Calculated properties

Crystal	Symmetry	System	Theory	Remark	Result
α-cristobalite SiO2(101) slab bearing 4.9 single silanols (≡Si-OH) per square nanometer of surface	-	band of the Si-O stretch of O bonded to Ga and Si (one mode per cell) at the reacting site after the step O-SiMe3* + GaMe3 → O-GaMe2* + SiMe4 (earlier: SiMe3(NMe2) binds at O-H and loses NMe2 as HNMe2), 1.6 nm² per periodic cell	rev-vdW-DF2	not checked against measurements; the product may have lower forms	IR intensity per cell with the field normal to the surface 160 km/mol
the aqueous conversion of [Ce(C2H7O7P2)(H2O)6]²⁺ (square antiprismatic, doublet, ligand bound by 2 phosphoryl O, protonated at alcohol O and phosphoryl O ×3) to [Ce(C2H7O7P2)(H2O)5]²⁺ (capped trigonal prismatic, doublet, ligand bound by 2 phosphoryl O, protonated at alcohol O and phosphoryl O ×3)	-	balanced by liquid water; ligand, in any protonation state: 1-hydroxyethane-1,1-diphosphonate	LC-ωPBE-D3(BJ)/SMD//B3LYP-D4 with no outer waters	not checked against measurements	ΔG° at 25 °C 1.6 kJ/mol
C-type Y2O3	-	Ca–F defect pair (Ca_Y–F_O), charge -1, spin 1/2, on the Y site with 6 O at a mean 2.28 Å, about C1 symmetry, nucleus: Y with 6 O at 2.27 to 2.34 Å, 3.83 Å from the atom with the most spin	PBEsol on HSE06 geometries	hardly checked against measurements for such a metal; the orbital term is left out, and may be large; the isotropic part lacks core polarization	isotropic part of the ⁸⁹Y hyperfine tensor -31.9 MHz; anisotropic ⁸⁹Y hyperfine parameter b (A∥ = a + 2b) -1.26 MHz
Ir(111), with a quarter layer of O in fcc hollows (2×2)	-	Cl atom (bonded to Si; one of 2 alike) of intact adsorbed SiMeCl3, coverage 0.98 per nm²	RPBE ΔSCF on r2SCAN+rVV10 geometries	not checked against measurements; at best metastable, as a reacted form is lower; the hole is probably overscreened in this small cell; a charge-transfer final state, so the main line may lie higher	core-level Cl 2p3/2 binding-energy shift (relative to Cl bonded to Si in gaseous SiMeCl3, after adding the adsorbate-free surface's work function) -0.64 eV
amorphous 1:3:2 indium-gallium-zinc oxide	-	In atom (bonded to 4 O; to 5 O without the defect; 2.34 Å from the defect) at an O vacancy (charge 0; the missing O was bonded to 2 In, 1 Ga and 1 Zn; nearest metals In at 1.8 Å, Zn at 1.9 Å, In at 2.3 Å, Zn at 3.2 Å and Ga at 3.2 Å)	r2SCAN	not checked against measurements; a learned potential made the glass; includes a lasting rearrangement of the glass; with the core hole its sign may differ	initial-state In 1s binding energy relative to the average for indium in the defect-free film 0.08 eV; initial-state In 1s core-level shift (CLS) from the same atom's binding energy in the pristine structure 0.34 eV
a-In-Zn-O (cation ratio In:Zn = 2:1)	-	Zn atom (neighbours O at 1.96, 2.07, 2.14 and 2.16 Å; H at 1.82 Å; nearest metal Zn at 2.96 Å; 1.82 Å from the defect) at two interstitial H from a split H2 (charge 0; as one H on metal and a hydroxyl; the metals nearest to either H are Zn at 1.8 Å, In at 2.0 Å, Zn at 2.5 Å, In at 2.6 Å and In at 2.6 Å)	r2SCAN ΔSCF	not checked against measurements; a learned potential made the glass	Zn 2p core-level binding energy shift relative to the Zn average in the defect-free film 0.11 eV
amorphous Al2O3 bearing 7.2 fluorine atoms per square nanometer	-	O atom (bonded to C, and to Al of the surface) of intact adsorbed CO2, at a coverage of 0.90/nm²	r2SCAN on r2SCAN+rVV10 geometries	one small patch, and a learned potential made the glass; the surface is metastable, as it has a lower form	net Bader charge of the oxygen atom in the ground state -1.20 e; QTAIM charge of O in the presence of the core hole, including the hole's charge -0.66 e; change in adsorbate Bader electron population from the ground state to the core-hole state (overestimates electron transfer) 0.08
gas-phase reaction [Sc(OMe)3]2 → 2 Sc(OMe)3	-	-	a collision-limit estimate on ωB97M-V//PBE0-D3(BJ)	not checked against measurements; unsure, as CCSD(T) disagrees	common logarithm of an upper bound on the high-pressure-limit rate constant in s⁻¹ at 200 °C -8.3; common logarithm of an upper bound on the high-pressure-limit rate constant in s⁻¹ at 300 °C -3.4; common logarithm of an upper bound on the high-pressure-limit rate constant in s⁻¹ at 400 °C 0.0
3C-SiC	F-43m	Pb on C's site, charge +3, 3 unpaired electrons, no free-carrier scattering, 1e20 defects/cm³, 300 K, relaxation-time approximation	HSE06 (partly with r2SCAN force constants) + T-matrix and Boltzmann transport	the same calculation in r2SCAN missed its lab check on dopants that give free carriers; the defect's scattering is probably a little low; leaves out scattering by the defect's spin or reorientation; from a small supercell, whose images affect the defect strongly	ν at 50% cumulative κL 5.5 THz; phonon MFP at 50% thermal conductivity accumulation 150 nm
intermediate in the insertion channel leading to Ru(SiCl3)Cl(CO)3 in the gas-phase RuCl2(CO)3 + SiCl2 reaction	-	singlet, with both the reactant and the product bonds	ωB97M-V//ωB97X-D3(BJ)	not checked against measurements	ΔH(298 K) relative to separated reactants -237.6 kJ/mol
bare (111)-oriented rhodium surface	-	C atom (bonded to 3 H and C; one of 3 alike) of intact adsorbed tBuOH, at a coverage of 1.01/nm²	PBEsol ΔSCF on r2SCAN+rVV10 geometries	its lab check passed, but had no case like this	C 1s binding energy (referenced to the Fermi level, calibrated to one measured line) 284.39 eV
H-terminated 3C-SiC(001)-(2×1)	-	neutral Al atom on Si's site, in-plane supercell area 1.52 nm²	r2SCAN+rVV10	a carrier lies partly on the slab's underside	bond-averaged d(Al–host) for Al in the surface atomic layer 2.23 Å; mean bond length of Al to its host neighbors in the third layer, inter-row site 1.98 Å; mean Al–host bond length in the third atomic layer (under a dimer row) 2.45 Å; mean Al–host bond length at a layer-9 site 2.19 Å; mean nearest-neighbour Al–host distance in the top atomic layer at a site bared of its H 2.40 Å
Ti/ML-WS2 (single adatom) at 3% biaxial tension	-	-	rev-vdW-DF2	the same calculation in r2SCAN+rVV10 missed its lab check on barriers; a closer site of lower spin may have been missed	Ea for hopping along the fast-diffusion direction 0.541 eV
Y-doped InGaZnO4 (R3m, 11.1% of In sites substituted, 1.4×10²¹ cm⁻³)	-	layered Ga/Zn ordering, periodically repeated neutral impurities, r2SCAN lattice of the pure host crystal, spin-orbit coupling not included	TASK on r2SCAN geometries	not checked against measurements	free carriers per dopant in the host bands 0.00
amorphous InGaZnO4 with 6.9 OH per nm²	-	loss peak (mostly the O-H stretch of OH bonded to Ga and In) in the infrared difference spectrum (after less before, reacting groups only, field normal to the surface, 20 cm-1 line width) of the step O-H* + O-HfCl3* → (O)2HfCl2* + HCl (earlier: HfCl4 binds at O-H and loses Cl as HCl), 1.2 nm² cell	r2SCAN+rVV10	not checked against measurements; one small patch, and a learned potential made the glass; the product may have lower forms	infrared (IR) absorption intensity lost per simulation cell, as for one line of the same height 18 km/mol
GaP	-	Be-for-Ga substitution (Be_Ga)	DD-RSH-CAM	this method missed its lab check	maximum stable charge state, q_max 0.00 e; lowest stable charge state -1 e